optB88-vdW predicts that Ag2Au2AsP3O8 (space group Pm) (remark: doubtful: it includes the strain energy of another functional's geometry) has a mixing energy relative to AgAuP2O4 and AgAuAs2O4 in the Pm structure of 21.02 meV per atom.
OFR2 predicts that AgAuAsPO4 (space group Pm) (remark: doubtful: it includes the strain energy of another functional's geometry) has a mixing energy relative to AgAuP2O4 and AgAuAs2O4 in the Pm structure of 12.75 meV per atom.